Simulation summary

| Crystal | Space group | System | Functional | Nearest-neighbour distance d_NN of Re (neighbour: N), charge -4 [angstrom] | Displacement of Re from the lattice site in charge state -4 [angstrom] |
|---|---|---|---|---|---|
| Si2CN4 | Aea2 | Re on Si's site | DD-RSH-CAM | 1.85 | 0.88 |